formula & symmetry & case & method & remark & result \\
\hline
orthorhombic CdP$_{2}$ (010) & - & t$_{film}$ = 11.0 Å & r²SCAN & - & surface formation energy 0.79 J m-2 \\
diamond-cubic Ge (111) & Fd$\bar{3}$m & 6.7 Å layer with hydrogen surface passivation & r²SCAN & - & E$_{vac}$ − E$_{CBM}$ 4.01 eV \\
NbPS (001) & Immm & t$_{film}$ = 5.9 Å & GGA-PBE & - & DOS within ~0.2 eV of E$_{F}$ 0.477 states/eV per atom \\
ZrS & - & (10$\bar{1}$0) slab, ~12 Å thick, outermost S replaced by N & r²SCAN & - & work function Φ 2.87 eV \\
InP & - & (110) slab, roughly 8 angstroms thick & HSE & - & calculated band gap E$_{g}$ 1.93 eV \\
chalcopyrite AgInS2 & I-42d & Pt substituting for Ag, 1 in 8 & r²SCAN & - & lattice parameter a 5.929 Å; c-axis length 11.07 Å; mean dopant–neighbour distance over the 4 closest atoms 2.402 Å; ΔV$_{atom}$/V$_{atom}$ -1.086 % \\
Cu$_{3}$InO$_{2}$ & R$\bar{3}$m & - & PW91 & doubtful: it includes the strain energy of another functional's geometry & E$_{f}$ -0.49 eV per atom \\
Sn3Ge5 & P-43m & - & GGA-PBE & - & DOS within ~0.4 eV of E$_{F}$ 0.049 states/eV per atom \\